Relaxed structures from a DFT study of the step O-H* + HfCp2Cl2 → O-Hf(C5H5)2Cl* + HCl on hydroxylated monoclinic HfO2(-111), with 2.3 terminal OH and 2.3 bridging OH per nm²

They can include metastable forms, forms that only their symmetry keeps from distorting, and reference structures, such as a clean host or a free molecule. Many lattices were held, and may come from another functional. Learned potentials proposed many of the starting structures, and made any amorphous part.

A slab (12 H, 36 Hf and 78 O atoms), relaxed in rev-vdW-DF2 with the first 45 atoms held:
126
Lattice="11.8704 0 0 -4.9449 11.0328 0 0 0 21" pbc="T T F"
H 0.148 4.439 4.75
H 5.751 0.775 4.754
H 6.411 8.122 4.751
O 6.536 0.742 5.306
O 0.933 4.409 5.303
O 7.196 8.091 5.304
H 7.313 2.317 5.539
H 1.708 5.995 5.537
H -3.897 9.674 5.537
O 7.827 3.063 5.944
O 2.221 6.74 5.943
O -3.384 10.418 5.944
O 10.59 0.437 6.467
O 4.985 4.115 6.467
O -0.62 7.793 6.467
O 4.18 0.523 6.641
O -1.425 4.201 6.641
O 4.84 7.878 6.641
Hf 9.5 2.307 7.013
Hf 3.895 5.984 7.013
Hf -1.71 9.662 7.013
O 1.743 1.992 7.059
O 8.008 5.67 7.058
O 2.403 9.348 7.057
Hf 6.26 0.164 7.235
Hf 3.756 2.563 7.218
Hf 0.655 3.841 7.234
Hf -1.849 6.241 7.217
Hf 6.92 7.519 7.234
Hf 4.416 9.918 7.217
O 8.253 0.694 7.278
O 2.648 4.372 7.278
O -2.957 8.05 7.277
Hf 0.508 0.409 7.537
Hf 6.774 4.087 7.537
Hf 1.168 7.764 7.537
O 5.817 2.116 7.938
O 0.213 5.793 7.937
O 6.478 9.47 7.937
O -0.556 2.245 8.128
O 5.71 5.923 8.128
O 0.104 9.6 8.128
O 8.502 3.201 8.478
O 2.897 6.879 8.478
O -2.708 10.556 8.478
O 3.704 2.785 9.192
O -1.915 6.453 9.198
O 4.368 10.134 9.206
O 1.009 3.841 9.533
O 6.624 0.142 9.561
O 7.289 7.526 9.565
O 0.202 0.286 9.713
O 6.472 3.975 9.702
O 0.863 7.659 9.71
Hf -0.113 5.656 10.043
Hf 5.498 1.975 10.052
Hf 6.154 9.336 10.061
O 4.217 0.415 10.33
Hf -0.267 2.286 10.305
Hf 6.001 5.967 10.311
O 4.877 7.769 10.338
O -1.393 4.083 10.358
Hf 0.379 9.643 10.369
O 9.631 1.655 10.475
Hf 8.505 3.471 10.522
O 4.035 5.369 10.468
Hf 2.895 7.18 10.525
O -1.601 9.032 10.458
Hf -2.696 10.863 10.507
Hf 2.757 3.808 10.745
Hf 8.35 0.095 10.785
Hf -2.851 7.463 10.791
O 1.766 1.826 11.09
O 8.024 5.455 11.129
O 2.414 9.151 11.154
O 7.224 1.935 11.296
O 1.626 5.633 11.275
O -3.974 9.311 11.36
O 4.557 2.992 11.615
O -1.075 6.636 11.616
O 5.193 10.251 11.674
O -0.275 2.571 12.34
O 6.027 6.338 12.356
O 0.361 9.935 12.405
O -2.341 10.956 12.621
O 8.796 3.504 12.703
O 3.22 7.206 12.704
O 2.449 3.689 12.845
O -3.225 7.301 12.907
O 3.085 11.015 12.894
Hf 1.491 1.72 13.251
Hf 7.763 5.352 13.278
Hf 2.081 9.054 13.314
O 0.021 5.022 13.539
Hf -3.52 9.378 13.545
O 0.235 0.139 13.628
O 5.56 1.384 13.611
Hf 7.56 1.906 13.623
Hf 4.498 3.214 13.586
Hf 2.004 5.612 13.608
Hf -1.106 6.818 13.584
Hf 5.167 10.567 13.635
Hf -1.257 3.437 13.844
O 6.508 3.777 13.816
O 0.912 7.423 13.808
Hf 5.017 7.169 13.853
O 6.399 8.785 13.939
O -1.501 8.789 13.955
Hf -0.72 10.819 13.999
O 9.668 1.544 14.231
O 4.083 5.283 14.243
O 3.243 1.759 14.38
O -2.341 5.278 14.387
O 3.925 9.009 14.357
O 0.43 2.673 14.901
O 1.048 10.05 14.946
O 6.638 6.259 14.95
O -2.594 10.408 15.247
H 0.955 3.438 15.301
H 1.569 10.801 15.36
O 1.715 4.967 15.534
H 6.362 5.504 15.502
O 7.315 1.353 15.578
H 1.912 0.133 15.676
H 8.134 1.302 16.1
H 2.512 4.926 16.089

A slab (12 H, 36 Hf and 78 O atoms), relaxed in PBEsol with the first 45 atoms held:
126
Lattice="11.8704 0 0 -4.9449 11.0328 0 0 0 21" pbc="T T F"
H 0.148 4.439 4.75
H 5.751 0.775 4.754
H 6.411 8.122 4.751
O 6.536 0.742 5.306
O 0.933 4.409 5.303
O 7.196 8.091 5.304
H 7.313 2.317 5.539
H 1.708 5.995 5.537
H -3.897 9.674 5.537
O 7.827 3.063 5.944
O 2.221 6.74 5.943
O -3.384 10.418 5.944
O 10.59 0.437 6.467
O 4.985 4.115 6.467
O -0.62 7.793 6.467
O 4.18 0.523 6.641
O -1.425 4.201 6.641
O 4.84 7.878 6.641
Hf 9.5 2.307 7.013
Hf 3.895 5.984 7.013
Hf -1.71 9.662 7.013
O 1.743 1.992 7.059
O 8.008 5.67 7.058
O 2.403 9.348 7.057
Hf 6.26 0.164 7.235
Hf 3.756 2.563 7.218
Hf 0.655 3.841 7.234
Hf -1.849 6.241 7.217
Hf 6.92 7.519 7.234
Hf 4.416 9.918 7.217
O 8.253 0.694 7.278
O 2.648 4.372 7.278
O -2.957 8.05 7.277
Hf 0.508 0.409 7.537
Hf 6.774 4.087 7.537
Hf 1.168 7.764 7.537
O 5.817 2.116 7.938
O 0.213 5.793 7.937
O 6.478 9.47 7.937
O -0.556 2.245 8.128
O 5.71 5.923 8.128
O 0.104 9.6 8.128
O 8.502 3.201 8.478
O 2.897 6.879 8.478
O -2.708 10.556 8.478
O 3.709 2.787 9.179
O -1.911 6.457 9.186
O 4.373 10.136 9.193
O 6.62 0.146 9.548
O 1.005 3.844 9.521
O 7.285 7.528 9.553
O 0.204 0.291 9.695
O 6.476 3.979 9.686
O 0.866 7.662 9.694
Hf 5.496 1.972 10.033
Hf -0.116 5.654 10.026
Hf 6.155 9.334 10.042
O 4.217 0.416 10.305
Hf -0.267 2.289 10.283
O -1.393 4.084 10.334
Hf 6.001 5.97 10.288
O 4.877 7.771 10.316
Hf 0.379 9.647 10.344
O -1.6 9.04 10.445
O 9.631 1.664 10.462
Hf 8.506 3.478 10.506
O 4.035 5.378 10.457
Hf 2.896 7.187 10.509
Hf -2.697 10.869 10.49
Hf 2.76 3.816 10.718
Hf 8.353 0.104 10.757
Hf -2.85 7.474 10.767
O 1.761 1.831 11.063
O 8.023 5.46 11.103
O 2.41 9.157 11.125
O 1.63 5.638 11.247
O 7.227 1.94 11.266
O -3.97 9.318 11.328
O 4.555 2.998 11.577
O -1.08 6.642 11.58
O 5.196 10.262 11.636
O -0.272 2.583 12.305
O 6.034 6.351 12.317
O 0.362 9.944 12.367
O -2.348 10.962 12.586
O 8.786 3.513 12.674
O 3.216 7.214 12.671
O 2.454 3.695 12.8
O 3.091 11.024 12.846
O -3.224 7.311 12.87
Hf 1.485 1.73 13.214
Hf 7.763 5.361 13.237
Hf 2.077 9.065 13.275
Hf 4.497 3.219 13.537
O 0.021 5.04 13.502
Hf 2.005 5.621 13.544
Hf -1.106 6.828 13.536
Hf -3.513 9.391 13.5
O 0.238 0.146 13.599
O 5.559 1.402 13.569
Hf 7.56 1.914 13.56
Hf 5.169 10.576 13.584
Hf -1.251 3.449 13.796
O 6.506 3.783 13.78
Hf 5.019 7.184 13.797
O 0.914 7.429 13.764
O -1.501 8.798 13.901
O 6.402 8.796 13.89
Hf -0.715 10.827 13.946
O 9.666 1.556 14.176
O 4.079 5.295 14.188
O 3.245 1.765 14.317
O -2.337 5.292 14.32
O 3.934 9.024 14.287
O 0.435 2.704 14.833
O 6.611 6.25 14.888
O 1.057 10.079 14.874
H 0.973 3.499 15.206
O -2.57 10.419 15.183
H 1.589 10.862 15.256
O 1.721 4.906 15.447
H 6.281 5.457 15.353
O 7.317 1.277 15.488
H 1.943 0.157 15.596
H 8.154 1.2 15.977
H 2.539 4.84 15.967

A slab (10 C, 1 Cl, 21 H, 37 Hf and 78 O atoms), relaxed in r2SCAN+rVV10 with the first 45 atoms held:
147
Lattice="11.8704 0 0 -4.9449 11.0328 0 0 0 25" pbc="T T F"
H 5.751 0.775 4.754
H 0.148 4.439 4.75
H 6.411 8.122 4.751
O 6.536 0.742 5.306
O 0.933 4.409 5.303
O 7.196 8.091 5.304
H 7.313 2.317 5.539
H 1.708 5.995 5.537
H -3.897 9.674 5.537
O 7.827 3.063 5.944
O 2.221 6.74 5.943
O -3.384 10.418 5.944
O 10.59 0.437 6.467
O 4.985 4.115 6.467
O -0.62 7.793 6.467
O 4.18 0.523 6.641
O -1.425 4.201 6.641
O 4.84 7.878 6.641
Hf 9.5 2.307 7.013
Hf 3.895 5.984 7.013
Hf -1.71 9.662 7.013
O 1.743 1.992 7.059
O 8.008 5.67 7.058
O 2.403 9.348 7.057
Hf 6.26 0.164 7.235
Hf 3.756 2.563 7.218
Hf 0.655 3.841 7.234
Hf -1.849 6.241 7.217
Hf 6.92 7.519 7.234
Hf 4.416 9.918 7.217
O 8.253 0.694 7.278
O 2.648 4.372 7.278
O -2.957 8.05 7.277
Hf 0.508 0.409 7.537
Hf 6.774 4.087 7.537
Hf 1.168 7.764 7.537
O 5.817 2.116 7.938
O 0.213 5.793 7.937
O 6.478 9.47 7.937
O -0.556 2.245 8.128
O 5.71 5.923 8.128
O 0.104 9.6 8.128
O 8.502 3.201 8.478
O 2.897 6.879 8.478
O -2.708 10.556 8.478
O 3.699 2.763 9.183
O -1.909 6.445 9.184
O 4.358 10.117 9.185
O 6.609 0.149 9.536
O 1.005 3.827 9.53
O 7.272 7.506 9.536
O 0.207 0.296 9.687
O 6.471 3.974 9.685
O 0.865 7.66 9.69
Hf 5.492 1.976 10.042
Hf -0.115 5.656 10.038
Hf 6.152 9.334 10.042
Hf -0.269 2.277 10.286
Hf 5.995 5.954 10.288
Hf 0.387 9.64 10.326
O 4.223 0.413 10.364
O 9.622 1.68 10.419
O -1.382 4.088 10.364
O 4.018 5.365 10.418
O 4.888 7.768 10.375
O -1.587 9.036 10.437
Hf 8.51 3.487 10.499
Hf 2.902 7.179 10.498
Hf -2.692 10.849 10.505
Hf 8.355 0.117 10.734
Hf 2.756 3.802 10.724
Hf -2.853 7.469 10.735
O 1.771 1.795 11.094
O 8.034 5.466 11.097
O 2.426 9.157 11.103
O 1.629 5.637 11.242
O 7.232 1.946 11.257
O -3.969 9.308 11.26
O 4.557 3.013 11.583
O -1.064 6.678 11.581
O 5.211 10.367 11.583
O -0.281 2.53 12.316
O 5.981 6.184 12.323
O 0.383 9.917 12.359
O 8.797 3.516 12.667
O 3.193 7.205 12.662
O -2.401 10.892 12.696
O 2.421 3.68 12.804
O -3.207 7.312 12.832
O 3.097 11.015 12.833
Hf 1.474 1.69 13.236
Hf 7.735 5.346 13.242
Hf 2.114 9.046 13.255
O 5.591 1.393 13.54
Hf 4.497 3.229 13.543
O -0.01 5.057 13.481
Hf 1.98 5.607 13.54
Hf -1.113 6.881 13.539
O 6.255 8.739 13.467
Hf -3.606 9.281 13.532
Hf 5.156 10.561 13.544
Hf 7.584 1.918 13.566
O 0.242 0.093 13.743
Hf -1.262 3.46 13.775
O 6.514 3.771 13.77
Hf 4.995 7.149 13.76
O 0.902 7.439 13.753
Hf -0.62 10.837 13.895
O -1.53 8.872 14.042
O 9.674 1.563 14.157
O 4.053 5.259 14.158
O 3.254 1.733 14.263
O -2.347 5.324 14.319
O 3.933 9.014 14.321
O 0.418 2.708 14.842
O 1.132 10.045 14.845
O 6.683 6.399 14.853
H 0.937 3.466 15.23
H 7.201 7.151 15.213
H 1.63 10.785 15.279
O 7.346 1.334 15.501
O 1.699 4.997 15.471
O -3.83 8.822 15.488
H 8.162 1.293 16.008
H 2.51 4.941 15.985
H -0.041 0.736 16.148
H -2.645 6.351 16.309
Cl -1.437 10.888 16.532
H -0.473 7.913 16.676
H 5.507 9.535 16.819
C 0.016 0.192 17.083
C -2.418 6.942 17.186
Hf -3.251 9.326 17.248
C -1.281 7.748 17.379
C 6.224 10.061 17.438
C 0.865 0.522 18.167
H 1.553 1.355 18.189
C 8.614 7.085 18.319
H 7.667 6.585 18.47
C -1.389 8.36 18.66
C 6.648 9.656 18.728
H -0.676 9.05 19.09
C -2.593 7.933 19.248
C -4.258 10.596 19.183
H 6.277 8.804 19.28
H -3.748 10.576 20.136
H -2.965 8.22 20.22

A slab (10 C, 1 Cl, 21 H, 37 Hf and 78 O atoms), relaxed in rev-vdW-DF2 with the first 45 atoms held:
147
Lattice="11.8704 0 0 -4.9449 11.0328 0 0 0 25" pbc="T T F"
H 5.751 0.775 4.754
H 0.148 4.439 4.75
H 6.411 8.122 4.751
O 6.536 0.742 5.306
O 0.933 4.409 5.303
O 7.196 8.091 5.304
H 7.313 2.317 5.539
H 1.708 5.995 5.537
H -3.897 9.674 5.537
O 7.827 3.063 5.944
O 2.221 6.74 5.943
O -3.384 10.418 5.944
O 10.59 0.437 6.467
O 4.985 4.115 6.467
O -0.62 7.793 6.467
O 4.18 0.523 6.641
O -1.425 4.201 6.641
O 4.84 7.878 6.641
Hf 9.5 2.307 7.013
Hf 3.895 5.984 7.013
Hf -1.71 9.662 7.013
O 1.743 1.992 7.059
O 8.008 5.67 7.058
O 2.403 9.348 7.057
Hf 6.26 0.164 7.235
Hf 3.756 2.563 7.218
Hf 0.655 3.841 7.234
Hf -1.849 6.241 7.217
Hf 6.92 7.519 7.234
Hf 4.416 9.918 7.217
O 8.253 0.694 7.278
O 2.648 4.372 7.278
O -2.957 8.05 7.277
Hf 0.508 0.409 7.537
Hf 6.774 4.087 7.537
Hf 1.168 7.764 7.537
O 5.817 2.116 7.938
O 0.213 5.793 7.937
O 6.478 9.47 7.937
O -0.556 2.245 8.128
O 5.71 5.923 8.128
O 0.104 9.6 8.128
O 8.502 3.201 8.478
O 2.897 6.879 8.478
O -2.708 10.556 8.478
O 3.694 2.762 9.197
O -1.914 6.444 9.197
O 4.355 10.117 9.198
O 1.009 3.827 9.544
O 6.613 0.149 9.55
O 7.276 7.506 9.55
O 0.207 0.292 9.703
O 6.471 3.971 9.7
O 0.865 7.656 9.705
Hf 5.492 1.975 10.056
Hf -0.114 5.655 10.051
Hf 6.153 9.333 10.056
Hf -0.267 2.276 10.31
Hf 5.998 5.953 10.313
O 4.22 0.411 10.386
O 9.623 1.675 10.435
O -1.384 4.087 10.383
O 4.018 5.359 10.434
O 4.885 7.767 10.394
Hf 0.39 9.639 10.352
Hf 8.505 3.481 10.517
Hf 2.896 7.172 10.516
O -1.587 9.031 10.453
Hf -2.699 10.841 10.523
Hf 8.354 0.112 10.766
Hf 2.754 3.796 10.756
Hf -2.855 7.464 10.768
O 1.769 1.792 11.127
O 8.032 5.463 11.129
O 2.426 9.153 11.135
O 7.228 1.94 11.292
O 1.624 5.63 11.278
O -3.974 9.3 11.297
O 4.561 3.007 11.619
O -1.059 6.672 11.616
O 5.216 10.361 11.619
O -0.29 2.521 12.354
O 5.973 6.177 12.362
O 0.376 9.908 12.398
O 8.8 3.509 12.703
O 3.197 7.198 12.698
O -2.4 10.884 12.733
O 2.421 3.671 12.85
O -3.206 7.304 12.878
O 3.096 11.008 12.877
Hf 1.472 1.681 13.283
Hf 7.735 5.338 13.288
Hf 2.113 9.038 13.302
O -0.008 5.046 13.527
O 6.257 8.729 13.516
O 5.592 1.382 13.585
Hf 7.586 1.912 13.624
Hf 4.495 3.217 13.591
Hf 1.982 5.6 13.597
Hf -1.115 6.868 13.585
Hf -3.605 9.274 13.595
Hf 5.155 10.549 13.59
O 0.242 0.085 13.81
Hf -1.263 3.447 13.835
O 6.513 3.765 13.831
Hf 4.994 7.137 13.823
O 0.901 7.433 13.812
Hf -0.623 10.824 13.956
O -1.529 8.864 14.111
O 9.67 1.553 14.225
O 4.05 5.248 14.227
O 3.251 1.721 14.33
O -2.349 5.314 14.385
O 3.931 9.004 14.388
O 0.421 2.699 14.905
O 6.687 6.39 14.917
O 1.135 10.037 14.907
H 0.945 3.47 15.299
H 7.21 7.153 15.283
H 1.64 10.79 15.344
O 1.688 4.987 15.539
O 7.335 1.319 15.569
O -3.829 8.802 15.562
H 8.155 1.276 16.089
H 2.504 4.928 16.065
H -0.03 0.748 16.24
H -2.612 6.329 16.403
Cl -1.442 10.887 16.618
H -0.442 7.916 16.775
H 5.498 9.535 16.89
C 0.022 0.191 17.176
C -2.393 6.933 17.284
Hf -3.249 9.314 17.335
C -1.259 7.751 17.48
C 6.222 10.055 17.519
C 0.87 0.511 18.272
H 1.564 1.35 18.306
C 8.628 7.074 18.417
H 7.678 6.562 18.568
C -1.377 8.368 18.764
C 6.639 9.637 18.813
H -0.665 9.069 19.198
C -2.585 7.932 19.35
C -4.265 10.576 19.284
H 6.257 8.777 19.362
H -3.759 10.549 20.247
H -2.964 8.219 20.329

A slab (10 C, 1 Cl, 21 H, 37 Hf and 78 O atoms), relaxed in PBEsol with the first 45 atoms held:
147
Lattice="11.8704 0 0 -4.9449 11.0328 0 0 0 25" pbc="T T F"
H 5.751 0.775 4.754
H 0.148 4.439 4.75
H 6.411 8.122 4.751
O 6.536 0.742 5.306
O 0.933 4.409 5.303
O 7.196 8.091 5.304
H 7.313 2.317 5.539
H 1.708 5.995 5.537
H -3.897 9.674 5.537
O 7.827 3.063 5.944
O 2.221 6.74 5.943
O -3.384 10.418 5.944
O 10.59 0.437 6.467
O 4.985 4.115 6.467
O -0.62 7.793 6.467
O 4.18 0.523 6.641
O -1.425 4.201 6.641
O 4.84 7.878 6.641
Hf 9.5 2.307 7.013
Hf 3.895 5.984 7.013
Hf -1.71 9.662 7.013
O 1.743 1.992 7.059
O 8.008 5.67 7.058
O 2.403 9.348 7.057
Hf 6.26 0.164 7.235
Hf 3.756 2.563 7.218
Hf 0.655 3.841 7.234
Hf -1.849 6.241 7.217
Hf 6.92 7.519 7.234
Hf 4.416 9.918 7.217
O 8.253 0.694 7.278
O 2.648 4.372 7.278
O -2.957 8.05 7.277
Hf 0.508 0.409 7.537
Hf 6.774 4.087 7.537
Hf 1.168 7.764 7.537
O 5.817 2.116 7.938
O 0.213 5.793 7.937
O 6.478 9.47 7.937
O -0.556 2.245 8.128
O 5.71 5.923 8.128
O 0.104 9.6 8.128
O 8.502 3.201 8.478
O 2.897 6.879 8.478
O -2.708 10.556 8.478
O 3.701 2.767 9.184
O -1.908 6.45 9.184
O 4.361 10.122 9.185
O 6.61 0.153 9.538
O 1.006 3.831 9.532
O 7.273 7.509 9.538
O 0.211 0.296 9.687
O 6.476 3.976 9.684
O 0.868 7.66 9.69
Hf 5.491 1.973 10.036
Hf -0.116 5.654 10.032
Hf 6.154 9.331 10.037
Hf -0.264 2.281 10.287
Hf 5.999 5.958 10.29
Hf 0.391 9.644 10.327
O 4.219 0.414 10.36
O 9.626 1.684 10.429
O -1.384 4.089 10.355
O 4.019 5.369 10.426
O 4.885 7.769 10.365
O -1.585 9.04 10.443
Hf 8.507 3.49 10.501
Hf 2.897 7.18 10.501
Hf -2.698 10.847 10.51
Hf 8.358 0.122 10.737
Hf 2.758 3.806 10.728
Hf -2.853 7.477 10.744
O 1.766 1.797 11.1
O 8.029 5.47 11.104
O 2.422 9.159 11.107
O 1.628 5.635 11.249
O 7.233 1.948 11.261
O -3.97 9.305 11.267
O 4.558 3.011 11.58
O -1.065 6.675 11.58
O 5.213 10.361 11.581
O -0.281 2.544 12.317
O 5.981 6.2 12.325
O 0.381 9.926 12.359
O 8.798 3.523 12.671
O 3.193 7.208 12.665
O -2.406 10.894 12.702
O 2.429 3.681 12.805
O -3.202 7.319 12.838
O 3.102 11.02 12.828
Hf 1.471 1.692 13.244
Hf 7.736 5.352 13.248
Hf 2.11 9.052 13.261
O 5.593 1.405 13.544
Hf 4.496 3.228 13.539
O -0.007 5.067 13.496
Hf 1.984 5.612 13.533
Hf -1.116 6.88 13.538
O 6.26 8.749 13.489
Hf 5.155 10.56 13.54
Hf 7.588 1.926 13.553
Hf -3.601 9.287 13.552
O 0.241 0.096 13.759
Hf -1.255 3.461 13.786
O 6.514 3.777 13.778
Hf 4.997 7.153 13.77
O 0.904 7.442 13.765
Hf -0.615 10.839 13.903
O -1.526 8.877 14.048
O 9.668 1.57 14.167
O 4.051 5.265 14.171
O 3.259 1.732 14.266
O -2.345 5.331 14.324
O 3.934 9.02 14.317
O 0.426 2.723 14.839
O 1.144 10.074 14.838
O 6.692 6.416 14.852
H 0.963 3.521 15.209
H 7.216 7.194 15.2
H 1.662 10.86 15.241
O 7.342 1.265 15.476
O 1.703 4.923 15.451
O -3.823 8.786 15.509
H 2.544 4.842 15.933
H 8.186 1.198 15.955
H 0.056 0.785 16.207
H -2.568 6.353 16.324
Cl -1.445 10.87 16.532
H -0.422 7.964 16.733
H 5.541 9.588 16.817
C 0.095 0.21 17.137
C -2.364 6.953 17.216
Hf -3.233 9.307 17.271
C -1.243 7.781 17.43
C 6.272 10.086 17.459
C 0.944 0.493 18.239
H 1.658 1.316 18.289
C 8.645 7.077 18.339
H 7.696 6.556 18.475
C -1.383 8.388 18.713
C 6.674 9.638 18.744
H -0.683 9.097 19.16
C -4.216 10.549 19.234
C -2.591 7.936 19.282
H 6.275 8.774 19.278
H -3.712 10.495 20.2
H -2.986 8.212 20.259
